Computed values

As measured, KTaO3 (Pm-3m) has a density of 7.022 g/cm³ (cubic perovskite, calculated from crystal structure) and a = 3.98 Å (cubic). Within hybrid DFT (HSE06), KTaO3 (Pm-3m) is found to have a density of 7.020 g/cm³, a lattice constant a of 3.987 Å and a mean distance from Ta to its 6 nearest neighbours of 1.994 Å.
ZrSnSi2O8 (I-4) (1 + 1 superlattice) was studied in MGGAC, where its mean electron mass equals 0.55 electron masses.
LaCuHgAu (Amm2) (1 + 1 superlattice) was studied in hybrid DFT (HSE06), where its density of states within about 0.4 eV of the Fermi level equals 0.493 states/eV per atom.
Within DFT (PBEsol), CaCdSi2O6 (P4/mmm) (2 + 2 superlattice) is found to have an energy of formation of -2.43 eV per atom.
La$_2$Ni$_2$SnSiN$_2$ (P2$_1$/m, no. 11) (2/2 SL) was studied in DFT-LDA, where its computed band gap equals 0.00 eV.
CrNi$_4$ (I4/m, no. 87) was studied in SCAN (remark: doubtful: a missing or small moment may come from starting with too little spin, or none), where its density of states within about 0.4 eV of the Fermi level equals 1.279 states/eV per atom.
Within hybrid DFT (HSE06), BaSrMg$_2$Si$_2$ (P4mm, no. 99) (remark: doubtful: it includes the strain energy of another functional's geometry) is found to have an energy of formation of -0.44 eV per atom.
Within revTPSS, NbZn$_2$Tl (P4/mmm, no. 123) (remark: doubtful: it includes the strain energy of another functional's geometry) is found to have an energy of formation of 0.04 eV per atom.
Within hybrid DFT (HSE06), Zr$_2$SnPt (Amm2, no. 38) (1/1 SL) is found to have a computed band gap of 0.00 eV.
Within DFT (PBEsol), Ti$_3$Hf (P6$_3$/mmc, no. 194) is found to have a volume of 17.9 Å³ per atom.
Within WC, triiron aluminide (Fe$_3$Al) (Fm-3m, no. 225) is found to have a volume of 11.5 Å³ per atom.
Within DFT (r2SCAN), BaSrOTe (Pma2) (2 + 2 superlattice) is found to have a hole mass (harmonic mean over directions) of 0.747 m_e.
Within MACE-MPA-0 (machine-learned potential), BaLiCuO$_2$ (Imma, no. 74) (1/1 SL) is found to have an energy of formation of -1.72 eV per atom.
Sc$_4$Os$_3$Ru$_3$Co$_2$ (R-3m, no. 166) (1/1 SL) was studied in DFT (r2SCAN), where its computed band gap equals 0.00 eV.
CdHgSe$_2$ (P-4m2, no. 115) (3/3 SL) was studied in DFT (r2SCAN), where its shear modulus (Hill average) equals 14.22 GPa, its Young's modulus (Hill average) equals 39.04 GPa, its Poisson's ratio (Hill average) equals 0.372, its longitudinal speed of sound in a polycrystal equals 3.238 km/s, its transverse speed of sound in a polycrystal equals 1.460 km/s and its elastic Debye temperature equals 159.0 K.
Within DFT (r2SCAN), Ta$_3$Fe (Cmcm, no. 63) is found to have a density of 15.56 g/cm³, a mean distance to the nearest neighbour of 2.714 Å, a lattice constant a of 6.376 Å, a lattice constant b of 8.961 Å, a lattice constant c of 4.473 Å and a mean distance from Fe to its 8 nearest neighbours of 2.731 Å.